Calculated properties

[r²SCAN ΔSCF on r²SCAN+rVV10 geometries] TiO₂(101) (anatase, clean surface), Mo atom (bonded to 6 F, and to O of the surface) of intact adsorbed MoF6, areal coverage of 0.86 per square nanometer (remark: not checked against measurements; at best metastable, as a reacted form is lower; less sure for a transition metal in a compound): initial-state part of the Mo 3d5/2 shift (relative to Mo bonded to 6 F in gaseous MoF6) = -0.81 eV